Computed values

According to EAM (force field), the (001) surface of TaPt3Ni (C2/c) (8.9 Å film) has a surface energy of 2.00 J/m2. According to r²SCAN+SOC, the (111) facet of Ti₃Te (#221) (11.8 Å slab) has a surface energy of 1.27 J/m2. According to DFT-PBEsol, the (100) facet of TaNi₅ (#65) (5.4 Å slab) has a surface energy of 2.82 J/m2. At the r²SCAN+D3(BJ)-ATM level, the (100) surface of Mg3WRh4 (I4/mmm) (6.5 Å film) (remark: doubtful: it includes the strain energy of another functional's geometry) shows a surface energy of 2.16 J/m2. According to HSE03, the (110) facet of MnCo₃B₂ (#42) (5.4 Å slab) (remark: doubtful: it includes the strain energy of another functional's geometry) has a surface energy of 2.14 J/m2. According to PET-OMAD-S (machine-learned potential), the (001) facet of Sr₅Ca₂ (#15) (15.9 Å slab) has a surface energy of 0.42 J/m2. According to BEEF-vdW, the (110) facet of SrY₄Se₅ (#12) (7.7 Å slab) (remark: doubtful: it includes the strain energy of another functional's geometry) has a surface energy of 0.88 J/m2. At the r²SCAN+SOC level, the (100) facet of AcZn₂VN₄ (#121) (5.3 Å slab) (remark: doubtful: it includes the strain energy of another functional's geometry) shows a surface energy of 1.24 J/m2.